{"formula": "VCd3", "sg": "Pm-3m", "xc": "MS0", "remark": "doubtful: the cell isn't fully relaxed", "ΔHf [eV per atom]": 0.14}